Computed values

| Compound | Symmetry | Case | Theory | Ionisation energy [eV] |
|---|---|---|---|---|
| CsTlClI | No. 99 | (110) facet, 14.1 Å film | DFT-PBE | 5.04 |